Q: What does r2SCAN molecular dynamics give for the recoil ejection of SiI from the surface of Si(100)(2×1) with H–Si–Si–H dimers after replacement of H by I to a coverage of 0.8 × 10¹⁴ atoms/cm² (kick along the outward normal to the group SiI as a whole, which has 3 Si-Si bonds to the surface and whose Si lies 2.29 Å below the highest atom, 1.18 nm² cell at 0 K, one trajectory after a recoil of 33.0 eV)?
A: The gain in potential energy (at 8.33 fs) is 0.94 eV, the gain in potential energy (at 16.8 fs) is 2.70 eV, the gain in potential energy (at 25.36 fs) is 4.28 eV, the gain in potential energy (at 34.02 fs) is 5.43 eV, the gain in potential energy (at 42.8 fs) is 6.30 eV and the gain in potential energy (at 51.72 fs) is 7.03 eV.

Q: What does r2SCAN molecular dynamics give for the recoil ejection of Ti from the surface of (100) surface of TiN, bare before 11.2 N per nm² were replaced by O (kick along the outward normal to the Ti atom, which has 5 Ti-O bonds to the surface and lies 0.88 Å below the highest atom, 0.71 nm² cell at 0 K, one trajectory after a recoil of 5.955 eV)?
A: The gain in potential energy (at 10.56 fs) is 0.72 eV, the gain in potential energy (at 22.78 fs) is 1.52 eV, the gain in potential energy (at 36.54 fs) is 2.61 eV, the gain in potential energy (at 49.93 fs) is 3.38 eV, the gain in potential energy (at 69.58 fs) is 3.93 eV and the gain in potential energy (at 92.04 fs) is 4.59 eV.

Q: What does r2SCAN molecular dynamics give for one impact of a neutral 5 eV O atom on a-SiO2 with F (reconstructed) (incident along the normal, aimed at a point 0.1 Å from the highest Si atom, on a line that passes 0.89 Å from F 0.8 Å above the top and 0.10 Å from Si 0.4 Å below the top, slab at 0 K, depths below the host's highest atom, negative above it) (remark: the total energy wasn't well conserved; one trajectory, not a mean; a learned potential made the glass)?
A: The gain in potential energy (at 66.5 fs) is 3.33 eV, the gain in potential energy (at 92.8 fs) is 1.64 eV, the gain in potential energy (at 118.5 fs) is 2.29 eV, the gain in potential energy (at 156.3 fs) is 2.17 eV and the gain in potential energy (at 198.7 fs) is 1.98 eV.

Q: What does r2SCAN molecular dynamics give for one impact of a neutral 50 eV Ar atom on rearranged a-Si3N4 + F + NH system (incident at 55° from the normal, on a line that passes 0.90 Å from H 0.7 Å above the top and 0.89 Å from N at the top, slab at 0 K, depths below the host's highest atom, negative above it) (remark: one trajectory, not a mean; a learned potential made the glass)?
A: The gain in potential energy (at 0.8 fs) is -0.04 eV, the gain in potential energy (at 5 fs) is -0.03 eV, the gain in potential energy (at 9.2 fs) is 0.14 eV, the gain in potential energy (at 13.4 fs) is 1.33 eV, the gain in potential energy (at 17.7 fs) is 6.66 eV and the gain in potential energy (at 21.9 fs) is 14.06 eV.

Task: estimate the r2SCAN molecular dynamics result for the recoil ejection of In from the surface of amorphous InGaZnO4 slab, bare before O was replaced by 2 F at 7.7 per nm² (kick along the outward normal to the In atom, which has 2 In-O and 4 In-F bonds to the surface and lies 1.78 Å below the highest atom, 1.16 nm² cell at 0 K, one trajectory after a recoil of 8.822 eV) (remark: may be off, as the trajectory didn't conserve energy well; a learned potential made the glass).
Answer: gain in potential energy (at 14.87 fs) 1.18 eV, gain in potential energy (at 31.3 fs) 2.41 eV, gain in potential energy (at 49.3 fs) 4.20 eV, gain in potential energy (at 70.3 fs) 4.65 eV, gain in potential energy (at 106.3 fs) 5.96 eV and gain in potential energy (at 166.31 fs) 6.54 eV

Q: What does r2SCAN molecular dynamics give for the recoil ejection of F from the surface of initially bare Mo(100), then modified (added F: 7.6 per nm²) (kick along the outward normal to the F atom, which has 2 F-Mo bonds to the surface and lies 0.01 Å below the highest atom, 0.79 nm² cell at 0 K, one trajectory after a recoil of 6.058 eV) (remark: the fragment may still share charge with the slab where its flight was stopped)?
A: The gain in potential energy (at 7.08 fs) is 1.04 eV, the gain in potential energy (at 15.23 fs) is 2.54 eV, the gain in potential energy (at 23.38 fs) is 3.52 eV and the gain in potential energy (at 35.24 fs) is 4.33 eV.

Task: estimate the r2SCAN molecular dynamics result for the recoil ejection of AlCl from the surface of initially bare α-Al2O3(0001), then modified (O replaced by 2 Cl: 2.9 per nm²) (kick along the outward normal to the group fragment of 1 Al and 1 Cl as a whole with ligands that it shared with its neighbours, which has 3 Al-O and 1 Cl-Al bonds to the surface and whose Al lies 2.31 Å below the highest atom, 1.37 nm² cell at 0 K, one trajectory after a recoil of 22.56 eV).
Answer: gain in potential energy (at 60.58 fs) 14.19 eV, gain in potential energy (at 72.69 fs) 14.52 eV, gain in potential energy (at 85.25 fs) 14.74 eV and gain in potential energy (at 96.45 fs) 14.83 eV